Q: What does HSE give for Bi3Ga5O12 in No. 230?
A: The calculated minimum direct energy gap is 4.56 eV.

Task: estimate the HSE result for InGaAl2Sb4 in I-42m.
Answer: calculated minimum direct energy gap 1.29 eV